| Compound | System | Method | Remark | Result |
|---|---|---|---|---|
| α-cristobalite SiO₂(101) surface with 4.9 single silanol groups per nm² | O atom (in Cl2H2O2V; bonded to H and V; accepting an H bond from O; one of 2 alike) of the adsorbed product of the step O-VOCl2* + H2O → O-VCl2(OH)2* (earlier: VOCl3 binds at O-H and loses Cl as HCl), coverage = 0.61/nm2 | r²SCAN+rVV10 | the product may have lower forms | O-H bond distance 0.97 Å; O-V bond distance 1.82 Å; accepted H-bond length (H···acceptor, O donor) 1.77 Å; Δz above the uppermost heavy atom of the adsorbate-free surface 1.3 Å |
| amorphous In-Ga-Zn oxide (In:Ga:Zn = 1:4:1) | O atom (bonded to 1 In, 1 Ga and 1 Zn; 3.83 Å from the defect) at an O vacancy (charge +2; the missing O was bonded to 2 Ga and 2 Zn; nearest metals Ga at 2.0 Å, Zn at 2.4 Å, Ga at 2.8 Å, Zn at 2.9 Å and Zn at 3.3 Å) | HSE06 on r²SCAN geometries | such values missed their lab check; a learned potential made the glass | ¹⁷O QCC (C_Q) 6.61 MHz |
| Mn on the Si site at the (101) twin boundary in MnP-type NiSi | 0.99 solute atoms/nm² | LDA + Landauer transport | the same calculation in r2SCAN missed its lab check on pure metals' clean boundaries; a lower structure may exist; what a magnetic solute adds depends strongly on the functional; may not be converged | RA of the spin-up channel alone 3.98 fΩ m²; spin-down specific resistance 4.09 fΩ m² |
| pristine GaAs(110) | C atom (bonded to 2 F and C, and to Ga of the surface) of intact adsorbed hexafluorobutadiene, coverage = 0.74/nm2 | r²SCAN+rVV10 | - | minimum C–F bond length 1.36 Å; length of the longest carbon–fluorine bond 1.40 Å; bond length d(C-C) 1.51 Å; r(C_ads–Ga_surf) 2.05 Å; Δz above the uppermost heavy atom of the adsorbate-free surface 1.6 Å |
| S on C's site near the interface of SiO2 on 4H-SiC(11-20) | 2.2 Å into the 4H-SiC from interface 1 | r2SCAN | one site in one model; the same calculation in HSE06 missed its lab check | +1/0 trap level above the valence band edge of 4H-SiC 1.10 eV |
| polar orthorhombic (Pca21) Hf₀.₅Zr₀.₅O₂ with Ca on 3.12% of the cation sites and Ta on 6.25% of the cation sites | fully relaxed, single Zr₁₅Hf₁₄Ta₂CaO₆₄ SQS | LDA | not checked against measurements | unit-cell edge length a 5.198 Å; unit-cell dimension along the b axis 4.994 Å; c 5.015 Å |
| the aqueous cleavage of the Zn-O bond of Zn(OH)(H2O)2-OZn(OH)(H2O)2 (a cluster model of an oxide of In, Ga, Zn or Sn, such as IGZO or ITO) by HO2⁻ (keeping its O-O bond) | 3 further explicit waters, etchant at 1 mol/L, a path on which the metal first binds the new group | ωB97M-V/SMD//B3LYP-D4 | this method missed its lab check; includes the metal's uptake of water; the metal may hold too few waters; forms with a further bridge, which can be much lower, were left out | Gibbs free energy of association of the separated reactants into the reactant complex at 25 °C -32.4 kJ mol⁻¹ |
| pristine (0001) facet of β-phase Si₃N₄ | Hf atom (bonded to 4 N, and to 3 N of the surface) of intact adsorbed Hf(NEtMe)4, coverage = 0.67/nm2 | r²SCAN ΔSCF on r²SCAN+rVV10 geometries | not checked against measurements; the surface is metastable, as it has a lower form; partly dissociated, with a bond stretched by over 18%; less sure for a transition metal in a compound | Hf 4f7/2 ΔBE (initial state) relative to Hf bonded to 4 N in gaseous tetrakis(ethylmethylamino)hafnium 3.22 eV |